Computed values

Sc6IrSb2 (space group P-62m) was studied in DFT-PBEsol, where its volume per atom equals 21.6 Å3/atom.
Within HSE12s, the neutral point defect V_Mn in MnSe2O5 (space group C2/c) (32-atom cell) is found to have a calculated maximum bandgap in the neighbourhood of the Fermi energy of 2.816 eV, a calculated occupied-unoccupied gap of 2.816 eV, a total spin magnetic moment of the cell of 13 μB and a largest single-site spin moment (m_max) of 4.472 μB.
Within MACE-MPA-0 (machine-learned potential), the neutral point defect V_P (site 1 of 4) in Ga3Al3P4As2 (space group P3m1) (48-atom cell, from the pure elements) is found to have a formation energy of 2.85 eV.
Within DFT (LDA), CsNaMgO2(001) surface (space group C2/c) (9.7 Å film) is found to have an electron affinity of 1.91 eV.